Calculated properties

compound & functional & remark & result \\
\hline
RhAs on 4H-SiC(000-1) & r2SCAN with HSE06 band edges & this method failed its lab check & n-type Schottky barrier 1.15 eV; p-type Schottky barrier 1.98 eV \\
interface of Al0.125Ga0.875N with In0.1875Al0.25Ga0.5625N, pseudomorphic on Al0.125Ga0.875N(10−10) & HSE06 with spin–orbit coupling & this method failed a lab check: barrier for holes & valence band offset of Al0.125Ga0.875N with respect to In0.1875Al0.25Ga0.5625N -0.050 eV \\
SrBi2O4 (100) with a MgAl2C2 (0001) overlayer & r2SCAN+rVV10 with HSE06 band edges & - & valence band offset of MgAl2C2 with respect to SrBi2O4 2.85 eV; conduction band offset of MgAl2C2 with respect to SrBi2O4 1.85 eV \\
RuAl (110) grown on MgAl2O4 (110) & r2SCAN+rVV10 & this method failed a lab check: work of separation & W_sep 1.35 J m-2 \\
LaOBr (001) grown on Rh (100) & r2SCAN+rVV10 & an idealized interface; this method failed its lab check & relaxed-ion inverse interface capacitance -1.0 m²/F; extra SiO₂-equivalent thickness with electronic and lattice screening -0.3 Å \\
Ni2In3 (01-11)/GaGeTe (0001) Schottky contact & r2SCAN+rVV10 with HSE06 band edges & this method failed a lab check: a barrier's change between two metals on one substrate & n-type Schottky barrier 0.17 eV; p-type Schottky barrier 0.63 eV \\
PdCu3/GaN (0001) & r²SCAN & - & interface energy E_int 1.47 J m-2 \\
NbSn2/ZnO (0001) & r²SCAN & - & interface energy E_int -0.19 J m-2 \\
Ta2B/diamond (100) & r²SCAN & - & interface energy E_int 3.80 J m-2 \\
Ti5Sn3/AlGaN2 (0001) & r2SCAN with HSE06 band edges & this method failed its lab check & n-type Schottky barrier 1.26 eV; p-type Schottky barrier 2.92 eV \\
P21/m ZrTe3(001) on Fd-3m Gd2Ti2O7(110) & r2SCAN+rVV10 & this method failed a lab check: work of separation & W_sep 0.29 J m-2 \\
β-Ga2O3/β-Al0.25In0.5Ga1.25O3 on β-Ga2O3(010) & a dielectric-dependent hybrid with spin–orbit coupling & - & conduction band offset of β-Al0.25In0.5Ga1.25O3 with respect to β-Ga2O3 -0.306 eV; theoretical energy gap of β-Ga2O3 5.041 eV; theoretical energy gap of β-Al0.25In0.5Ga1.25O3 4.582 eV \\
ZrZn/4H-SiC (0001) & r²SCAN & - & interface energy E_int 1.60 J m-2 \\
Pnna BiTaO4(010) on P63/mmc BaAgSb(0001) & r2SCAN+rVV10 & - & W_sep 1.64 J m-2; minimum distance across the interface d_min 2.49 Å; interface dipole 1.07 eV \\
Co (0001)/SnO2 (100) (rutile structure) interface & r2SCAN+rVV10 & the interface didn't stay intact; this method failed a lab check: a work of adhesion's change between two substrates & W_sep 1.92 J m-2; adhesion work (no more than twice the surface energy of the metal) 1.92 J m-2; contact angle θ 104 deg \\
NiAl (110)/CaO (110) (rock salt structure) interface & r2SCAN+rVV10 & - & interface distance d_int 2.29 Å \\